First-principles data

- CsB9H14 (space group P-1), (010) surface, ending in H over BH2: DFT-r2SCAN surface energy γ 0.07 J/m2
- devitrite (Na2Ca3Si6O16), aluminum incorporated on the silicon sublattice (AlSi), 2i site at (0.11, 0.9, 0.86): r2SCAN with HSE06 band edges (remark: further charges may be stable) (0/-) CTL above the VBM 2.03 eV, (0/-) CTL below the CBM 4.06 eV